Simulation summary

Calculations on GaAl3As2P2 (Pm) with vdW-DF2 (remark: doubtful) yield a CBM effective mass of 0.22 m0.

With HSE12s, we obtain for Fe13Ge3 (Pm-3m) (-3% [111] uniaxial strain) a computed VBM–CBM gap of 0.00 eV.